Calculated properties

Within harmonic transition-state theory on rev-vdW-DF2, the reaction Mo(CH2CHCH2)(Cp)* → Mo(Cp)* + CH2CHCH2* on Mo(321) (remark: this method missed its lab check on barriers) is found to have a log10 kf(200 °C) in s⁻¹ of 1.8, a log10 kf(300 °C) in s⁻¹ of 4.0, a log10 kf(400 °C) in s⁻¹ of 5.5 and a log₁₀(k_−1/s⁻¹), reverse step, per site with θ = 1 for each reacting adsorbate, T = 300 °C of 2.6.
Within harmonic transition-state theory on r2SCAN+rVV10//rev-vdW-DF2, the dissociation of adsorbed Cp into adsorbed cyclo[CCHCHCHCH] and an adsorbed H atom on Ru(10-15) (remark: the same calculation in rev-vdW-DF2 missed its lab check on barriers) is found to have a log10 kf(200 °C) in s⁻¹ of 11.5, a log10 kf(300 °C) in s⁻¹ of 11.8, a log10 kf(400 °C) in s⁻¹ of 12.0 and a log₁₀(k_−1/s⁻¹), reverse step, per site with θ = 1 for each reacting adsorbate, T = 300 °C of 6.3.
the reaction ZrCl2* + H* → ZrCl* + HCl* on Si-terminated ZrSi2(021) (axes c < a < b) was studied in harmonic transition-state theory on r2SCAN+rVV10//rev-vdW-DF2 (remark: the same calculation in rev-vdW-DF2 missed its lab check on barriers), where its log10 k_fwd (s⁻¹ per site, unit coverages) at 200 °C equals -9.9, its log10 k_fwd (s⁻¹ per site, unit coverages) at 300 °C equals -5.7, its log10 k_fwd (s⁻¹ per site, unit coverages) at 400 °C equals -2.8 and its log₁₀(k_−1/s⁻¹), reverse step, per site with θ = 1 for each reacting adsorbate, T = 300 °C equals 12.8.
Within harmonic transition-state theory on r2SCAN+rVV10//rev-vdW-DF2, the conversion of adsorbed cyclopentadiene to surface-bound cyclopentadienyl and atomic hydrogen on the Al/Ni-terminated (110) face of NiAl (remark: the same calculation in rev-vdW-DF2 missed its lab check on barriers) is found to have a log10 kf(200 °C) in s⁻¹ of 6.9, a log10 kf(300 °C) in s⁻¹ of 8.3, a log10 kf(400 °C) in s⁻¹ of 9.3, a log₁₀(k_−1/s⁻¹), reverse step, per site with θ = 1 for each reacting adsorbate, T = 300 °C of 3.5 and a log10 of the reactive sticking coefficient at 300 °C of -1.7.
Within harmonic transition-state theory on RPBE//rev-vdW-DF2, the reaction CCHCH2CCCH2CHC* → CCHCH2CCCHCHC* + H* on Ir(211) is found to have a log10 kf(200 °C) in s⁻¹ of 9.9, a log10 kf(300 °C) in s⁻¹ of 10.5, a log10 kf(400 °C) in s⁻¹ of 11.0 and a log₁₀(k_−1/s⁻¹), reverse step, per site with θ = 1 for each reacting adsorbate, T = 300 °C of 2.8.
the reaction Mo(N(CH3)2)4* → Mo(N(CH3)2)3* + N(CH3)2* on Si-terminated tetragonal MoSi2(112) precovered with 15.7 Si per nm² (periodic surface cell of 1.65 square nanometres) was studied in harmonic transition-state theory on optB88-vdW//rev-vdW-DF2 (remark: the same calculation in rev-vdW-DF2 missed its lab check on clean surfaces' barriers; the surface itself rearranges; the layer rearranges into a lower form than its reference; an adsorbed state may be short-lived; the barrier may be too high, as the path starts above the reactants' lowest state; the search may have missed a lower arrangement of the layer; the layer is metastable), where its log10 kf(200 °C) in s⁻¹ equals 2.2, its log10 kf(300 °C) in s⁻¹ equals 4.1 and its log10 kf(400 °C) in s⁻¹ equals 5.5.
Within harmonic transition-state theory on optB88-vdW//rev-vdW-DF2, the reaction AlCl3F* → AlCl2F* + Cl* on Al-terminated Al3Ta(110) (remark: the same calculation in rev-vdW-DF2 missed its lab check on barriers) is found to have a log10 kf(200 °C) in s⁻¹ of 12.3, a log10 kf(300 °C) in s⁻¹ of 12.4, a log10 kf(400 °C) in s⁻¹ of 12.4 and a log₁₀(k_−1/s⁻¹), reverse step, per site with θ = 1 for each reacting adsorbate, T = 300 °C of 10.7.
SiI3N(C(CH3)(NCH3))(CH3)* → Me-amd* + SiI3* on the Si-terminated NiSi2(111) surface (Me-amd: N,N'-dimethylacetamidinate) was studied in harmonic transition-state theory on RPBE//rev-vdW-DF2 (remark: a lower, chelated state may have been missed; only an estimate, as no saddle converged; the reactant is unbound in this method, so this means little), where its log10 kf(200 °C) in s⁻¹ equals 13.0, its log10 kf(300 °C) in s⁻¹ equals 13.1 and its log10 kf(400 °C) in s⁻¹ equals 13.1.
Within harmonic transition-state theory on RPBE//rev-vdW-DF2, the Rh(C2H4)F5* fragmentation step giving RhF5* + C2H4* on a RhAl(110) slab with an Al/Rh mixed termination (remark: only an estimate, as no saddle converged; further bonds break past the saddle) is found to have a log10 kf(200 °C) in s⁻¹ of 1.3, a log10 kf(300 °C) in s⁻¹ of 3.6, a log10 kf(400 °C) in s⁻¹ of 5.2 and a log₁₀(k_−1/s⁻¹), reverse step, per site with θ = 1 for each reacting adsorbate, T = 300 °C of -7.5.
the decomposition of adsorbed SiCl3N(C(CH3)(NCH3))(CH3) to adsorbed SiCl2N(C(CH3)(NCH3))(CH3) and an adsorbed chlorine atom on the silicon-terminated (111) surface of CoSi2 was studied in harmonic transition-state theory on optB88-vdW//rev-vdW-DF2 (remark: the same calculation in rev-vdW-DF2 missed its lab check on barriers; a lower, chelated state may have been missed; the saddle is mainly another motion than the bond's breaking), where its log10 kf(200 °C) in s⁻¹ equals 5.2, its log10 kf(300 °C) in s⁻¹ equals 6.7 and its log10 kf(400 °C) in s⁻¹ equals 7.7.
Within harmonic transition-state theory on optB88-vdW//rev-vdW-DF2, the surface reaction AlF(ads) → Al(ads) + F(ads) on Rh(211) (remark: the same calculation in rev-vdW-DF2 missed its lab check on barriers) is found to have a log10 kf(200 °C) in s⁻¹ of -5.5, a log10 kf(300 °C) in s⁻¹ of -2.3, a log10 kf(400 °C) in s⁻¹ of -0.1, a log₁₀(k_−1/s⁻¹), reverse step, per site with θ = 1 for each reacting adsorbate, T = 300 °C of 9.0 and a log10 of the reactive sticking coefficient at 300 °C of 0.0.
Within harmonic transition-state theory on rev-vdW-DF2, the elementary step acac* → CH3C(O)CHC(CH2)O* + H* on the (111) surface of nickel (acac: acetylacetonate) (remark: this method missed its lab check on barriers) is found to have a log10 kf(200 °C) in s⁻¹ of 7.2, a log10 kf(300 °C) in s⁻¹ of 8.4, a log10 kf(400 °C) in s⁻¹ of 9.2 and a log₁₀(k_−1/s⁻¹), reverse step, per site with θ = 1 for each reacting adsorbate, T = 300 °C of 7.0.
Within harmonic transition-state theory on optB88-vdW//rev-vdW-DF2, the decomposition of surface-bound BHCl to surface-bound BH and chlorine adatom on Cu(111) (remark: the same calculation in rev-vdW-DF2 missed its lab check on barriers) is found to have a log10 kf(200 °C) in s⁻¹ of 7.9, a log10 kf(300 °C) in s⁻¹ of 8.8, a log10 kf(400 °C) in s⁻¹ of 9.4 and a log₁₀(k_−1/s⁻¹), reverse step, per site with θ = 1 for each reacting adsorbate, T = 300 °C of 9.1.
Within harmonic transition-state theory on rev-vdW-DF2, the reaction iPr-amd* + H2O* → HiPr-amd* + OH* on Co(0001) (HiPr-amd: N,N'-diisopropylacetamidine, iPr-amd: N,N'-diisopropylacetamidinate) (remark: this method missed its lab check on barriers) is found to have a log10 k_fwd (s⁻¹ per site, unit coverages) at 200 °C of 8.3, a log10 k_fwd (s⁻¹ per site, unit coverages) at 300 °C of 8.7, a log10 k_fwd (s⁻¹ per site, unit coverages) at 400 °C of 9.0 and a log₁₀(k_−1/s⁻¹), reverse step, per site with θ = 1 for each reacting adsorbate, T = 300 °C of 8.4.
Within harmonic transition-state theory on optB88-vdW//rev-vdW-DF2, the reaction CCCCC* → CCCC* + C* on Al-terminated θ-CuAl2(001) (remark: the same calculation in rev-vdW-DF2 missed its lab check on barriers; the surface itself rearranges) is found to have a log10 kf(200 °C) in s⁻¹ of -5.4, a log10 kf(300 °C) in s⁻¹ of -2.2, a log10 kf(400 °C) in s⁻¹ of 0.0 and a log₁₀(k_−1/s⁻¹), reverse step, per site with θ = 1 for each reacting adsorbate, T = 300 °C of 1.9.
Within harmonic transition-state theory on rev-vdW-DF2, the reaction MoCpN* → Mo(Cp)* + N* on Mo/N-terminated β-Mo2N(001) (remark: this method missed its lab check on barriers) is found to have a log10 kf(200 °C) in s⁻¹ of 7.0, a log10 kf(300 °C) in s⁻¹ of 8.1, a log10 kf(400 °C) in s⁻¹ of 8.9 and a log₁₀(k_−1/s⁻¹), reverse step, per site with θ = 1 for each reacting adsorbate, T = 300 °C of 8.5.
Within harmonic transition-state theory on RPBE//rev-vdW-DF2, the reaction Al(N(CH3)2)(CH3)* → Al(CH3)* + N(CH3)2* on Al-terminated Al3Ti(110) is found to have a log10 kf(200 °C) in s⁻¹ of 5.8, a log10 kf(300 °C) in s⁻¹ of 7.1, a log10 kf(400 °C) in s⁻¹ of 8.1 and a log₁₀(k_−1/s⁻¹), reverse step, per site with θ = 1 for each reacting adsorbate, T = 300 °C of 8.0.
ScBr3 + Al → ScBr2 + AlBr (all species adsorbed on Al/Sc-terminated Al3Sc(111)) was studied in harmonic transition-state theory on RPBE//rev-vdW-DF2, where its log10 k_fwd (s⁻¹ per site, unit coverages) at 200 °C equals 5.0, its log10 k_fwd (s⁻¹ per site, unit coverages) at 300 °C equals 6.3, its log10 k_fwd (s⁻¹ per site, unit coverages) at 400 °C equals 7.2 and its log₁₀(k_−1/s⁻¹), reverse step, per site with θ = 1 for each reacting adsorbate, T = 300 °C equals 10.3.
SiH2CH2CHCH2* → CH2CHCH2* + SiH2* over the Si-terminated (011) facet of IrSi (b < a < c) was studied in harmonic transition-state theory on optB88-vdW//rev-vdW-DF2 (remark: the same calculation in rev-vdW-DF2 missed its lab check on barriers), where its log10 kf(200 °C) in s⁻¹ equals 8.2, its log10 kf(300 °C) in s⁻¹ equals 9.3, its log10 kf(400 °C) in s⁻¹ equals 10.1 and its log₁₀(k_−1/s⁻¹), reverse step, per site with θ = 1 for each reacting adsorbate, T = 300 °C equals 7.3.
the reaction CH2OH* → CH2* + OH* on Al-terminated RuAl(100) was studied in harmonic transition-state theory on rev-vdW-DF2 (remark: this method missed its lab check on barriers), where its log10 kf(200 °C) in s⁻¹ equals 8.2, its log10 kf(300 °C) in s⁻¹ equals 9.2, its log10 kf(400 °C) in s⁻¹ equals 9.9 and its log₁₀(k_−1/s⁻¹), reverse step, per site with θ = 1 for each reacting adsorbate, T = 300 °C equals 1.2.
the reaction Si3H8* → SiH3SiH2* + SiH3* on Ni/Si-terminated NiSi(111) was studied in harmonic transition-state theory on RPBE//rev-vdW-DF2 (remark: the reactant is unbound in this method, so this means little), where its log10 kf(200 °C) in s⁻¹ equals 2.5, its log10 kf(300 °C) in s⁻¹ equals 3.9 and its log10 kf(400 °C) in s⁻¹ equals 4.9.
the reaction Ti(N(CH3)2)3* → Ti(N(CH3)2)2* + N(CH3)2* on N/Ti-terminated TiN(100) was studied in harmonic transition-state theory on rev-vdW-DF2 (remark: this method missed its lab check on barriers), where its log10 kf(200 °C) in s⁻¹ equals -3.1, its log10 kf(300 °C) in s⁻¹ equals -0.2, its log10 kf(400 °C) in s⁻¹ equals 1.8 and its log₁₀(k_−1/s⁻¹), reverse step, per site with θ = 1 for each reacting adsorbate, T = 300 °C equals 5.2.
the reaction CH2CH* → CH2* + CH* on Si/Ti-terminated C54-TiSi2(131) (axes a < b < c) was studied in harmonic transition-state theory on RPBE//rev-vdW-DF2, where its log10 kf(200 °C) in s⁻¹ equals 0.0, its log10 kf(300 °C) in s⁻¹ equals 2.3, its log10 kf(400 °C) in s⁻¹ equals 3.9 and its log₁₀(k_−1/s⁻¹), reverse step, per site with θ = 1 for each reacting adsorbate, T = 300 °C equals 1.9.
Within harmonic transition-state theory on r2SCAN+rVV10//rev-vdW-DF2, NH3* + F* → NH2* + HF* on δ-Ni2Si(100) (Ni termination, b < a < c) (remark: the same calculation in rev-vdW-DF2 missed its lab check on barriers) is found to have a log10 k_fwd (s⁻¹ per site, unit coverages) at 200 °C of 1.6, a log10 k_fwd (s⁻¹ per site, unit coverages) at 300 °C of 3.5, a log10 k_fwd (s⁻¹ per site, unit coverages) at 400 °C of 4.9 and a log₁₀(k_−1/s⁻¹), reverse step, per site with θ = 1 for each reacting adsorbate, T = 300 °C of 11.6.